DFT results

According to optB88-vdW, Sn substituting for Ta in TaP in I41md (1 in 18) (remark: doubtful: it includes the strain energy of another functional's geometry) has a substitutional energy of 4.64 eV.

According to HSE06 hybrid DFT, a Pd-on-Ca substitution in calcium pyrotantalate (Ca2Ta2O7) in Fd-3m (site fraction 1/8) has a lattice constant a of 10.42 Å, a mean distance between the dopant and its 2 nearest neighbours of 2.027 Å and a relative variation of the volume per atom of -0.367 %.

According to BLYP, a (010)-oriented RbH2OF surface in Pnma (8.3-Å-thick slab) (remark: doubtful: it includes the strain energy of another functional's geometry) has a surface energy γ of 0.18 J/m^2.

According to DFT (PBEsol), a neutral missing Hf atom in HfRh4Zn2Ga in P4/mmm (32-atom supercell) has a density of states within about 0.4 eV of the Fermi energy of 0.405 states/eV per atom.

At the DFT (PBEsol) level, a (100)-oriented Fe8Ir surface in I4/mmm (8.5-Å-thick slab) shows a density of states within about 0.2 eV of the Fermi energy of 1.194 states/eV per atom, a DOS spin polarization near EF of -10.05 % and a max. atomic spin moment ms of 2.890 μB.

In experiments on bulk SnAu (B8_1, P63/mmc), the band gap is 0 eV (a metal, no gap). According to HSE06 hybrid DFT, a (110)-oriented SnAu surface in Pm-3m (14.8-Å-thick slab) has a calculated band gap Eg of 0.00 eV.

According to r2SCAN meta-GGA, a (10-11)-oriented NiCu surface in R-3m (4.3-Å-thick slab) has a density of states within about 0.2 eV of the Fermi energy of 0.636 states/eV per atom, a DOS spin polarization near EF of -48.89 % and a max. atomic spin moment ms of 0.869 μB.

At the DFT-LDA level, Sn substituting for Sb in In4As3Sb in P1 (1 in 4) (remark: doubtful: it includes the strain energy of another functional's geometry) shows a substitutional energy of 0.74 eV.

In the lab, FePt3 (disordered fcc, Fm-3m) shows a saturation moment per atom of 1 μB (disordered by cold working, low temperature). According to PBEsol+SOC, FePt3 in I4/mmm has a magnetic moment of 0.94 μB per atom.

At the HSE06 hybrid DFT level, an As-on-P substitution in ScPSe in P4/nmm (12.5% As doping) shows a calculated maximum gap around the Fermi energy of 0.402 eV and a calculated energy separation between the highest filled and lowest empty states of 0.402 eV.

According to r2SCAN meta-GGA, BaMg2S3 in Immm has a lattice constant a of 4.103 Å, a b of 5.214 Å and a cell length c of 12.99 Å.

According to LAK, an In-on-Nb substitution in cubic Laves phase NbCr2 (site fraction 1/8) (remark: doubtful: it includes the strain energy of another functional's geometry) has a substitutional energy of 0.56 eV.

According to r2SCAN meta-GGA, a Cs-on-Sr substitution (3-fold site) in Sr2ZnAsBi in P-1 (site fraction 1/12) has a substitutional energy of 2.48 eV.

According to r2SCAN+rVV10, an As-on-S substitution (site 4 of 4) in W2SnS4Se2 in P1 (site fraction 1/16) has a calculated maximum gap around the Fermi energy of 0.281 eV and a calculated energy separation between the highest filled and lowest empty states of 0.000 eV.

At the DFT (PBEsol) level, a (110)-oriented HfTi3C2N2 surface in P4mm (8.7-Å-thick slab) shows a work function φ of 3.44 eV.

According to HSE06 hybrid DFT, a (10-11)-oriented Ta7Cr6 surface in R-3m (4.2-Å-thick slab) (remark: doubtful: it includes the strain energy of another functional's geometry) has a surface energy γ of 3.33 J/m^2.

According to HISS+SOC, a (100)-oriented Y2IrSi2 surface in P4/mbm (6.4-Å-thick slab) has a work function φ of 3.49 eV.

At the r2SCAN meta-GGA level, a Se-on-S substitution in NaScS2 in R-3m (site fraction 1/14) shows a lattice constant a of 3.772 Å, a cell length c of 19.77 Å, a mean distance between the dopant and its 6 nearest neighbours of 2.787 Å and a relative variation of the volume per atom of 1.018 %.

At the r2SCAN meta-GGA level, the (100) surface of Ca2Pd2Cu in Fdd2 (4.8 Å film) shows a density of states within about 0.2 eV of the Fermi energy of 0.325 states/eV per atom.

According to HSE06 hybrid DFT, a Pb-on-Sn substitution in kesterite-type MgCu2SnSe4 (site fraction 1/4) has a calculated energy separation between the highest filled and lowest empty states of 0.708 eV.

At the r2SCAN meta-GGA level, MnCoGa in I4mm shows an elastic stiffness constant C12 of 133.3 GPa, an elastic stiffness constant C13 of 129.8 GPa, an elastic stiffness constant C33 of 197.1 GPa, an elastic stiffness constant C44 of 105.8 GPa, a max. atomic spin moment ms of 3.624 μB and a νH of 0.302.

At the r2SCAN-L level, Zr2TiS6 in C2/m shows a hole eff. mass (directional harmonic avg.) of 0.366 m_0.

At the HISS level, Sc5As4S in I4/m shows a calculated band gap Eg of 0.00 eV.

According to DFT (PBEsol), MgLaPd4In2 in R-3m has a formation enthalpy of -0.68 eV atom⁻¹.

At the r2SCAN meta-GGA level, a Hg-on-In substitution (16-fold site) in Cu7In6 in R-3m (site fraction 1/24) shows a lattice constant a of 5.236 Å, a cell length c of 27.08 Å, a mean distance between the dopant and its 16 nearest neighbours of 3.040 Å and a relative variation of the volume per atom of -0.058 %.

According to r2SCAN meta-GGA, B2Al3N5 in Imm2 has an effective mass of electrons of 0.39 m_0.

According to HSE06 hybrid DFT, a (100)-oriented film of BaRhPdSb2 (slab thickness of about 9 Å, indexed in the ordered cell, Rh atoms nearest the surface replaced with Ni) (remark: doubtful) has a density of states within about 0.2 eV of the Fermi energy of 0.404 states/eV per atom.

At the mBEEF level, ZrV2Mn in Immm shows a calculated band gap Eg of 0.00 eV.

According to MS-PBEl, a neutral missing W atom (site 2 of 2) in TiNbW2N4 in Pmm2 (32-atom supercell) has a density of states within about 0.4 eV of the Fermi energy of 0.245 states/eV per atom.

According to HSE06+D3, a 2D form of SbAsTe3 in Pnma (2-layer) has a mean nearest-neighbour distance of 2.802 Å, a vertical distance between the top and bottom atoms of 13.97 Å and a mean interlayer distance of 7.548 Å.

According to DFT-LDA, a (110)-oriented LaCoPdP2 surface in P4/nmm (6.2-Å-thick slab) has a density of states within about 0.2 eV of the Fermi energy of 0.746 states/eV per atom.

Experimentally, Zn2TiO4 (cubic inverse spinel, Fd-3m) has an optical gap of 3.44 eV (direct Tauc plot, phase assigned within multiphase powder, diffuse reflectance Tauc plot). At the DD-RSH-CAM level, ordered inverse spinel zinc orthotitanate shows a calculated maximum gap around the Fermi energy of 5.832 eV and a calculated energy separation between the highest filled and lowest empty states of 5.832 eV.